Computed values

When the third transition state in the aqueous cleavage of the Ti-O bond of TiF3-OTi(OH)3 (a cluster model of TiO2) by HF (3 further explicit waters, etchant at 1 mol/L, a path on which the metal first binds the new group; at this point: Ti-O breaks) is calculated with ωB97M-V/SMD//B3LYP-D4, the Wiberg bond index (WBI) for the Ti-O bond to the departing group is 0.06, the IAO atomic charge at the Ti centre is 1.67 e and the leaving-oxygen IAO charge is -0.77 e.